First-principles data

Fe migration by the vacancy mechanism in WC in P-6m2 (on W's site, paired with a vacancy of W) was studied in PBEsol on r2SCAN geometries (remark: the same calculation in r2SCAN missed its lab check), where its Q at fixed vacancy concentration equals 3.62 eV.
Within RPBE on r2SCAN geometries, Zr migration by the vacancy mechanism in NiAl in Pm-3m (starting from Zr on Ni's site and a vacancy of Ni, whose lowest pair has Zr moved to Al's site) (remark: the same calculation in r2SCAN missed its lab check; an upper bound) is found to have a Q at fixed vacancy concentration of 2.11 eV.